At the LC-ωPBE level, AlGa₂N₅Y₂ (space group R3m) shows a calculated smallest direct gap of 7.749 eV.
According to LDA+U, HgMgS₄Zn₂ (space group R3m) ((0001) biaxial strain, ε = +2.4%) has a calculated smallest direct gap of 0.961 eV.
According to HSE06 hybrid DFT, AsRuTa (space group F-43m) ((111) biaxial strain, ε = +3%) has a calculated smallest direct gap of 1.181 eV.
At the DFT (PBEsol) level, InLaSe₂ (space group P2₁/m) shows a calculated smallest direct gap of 1.236 eV.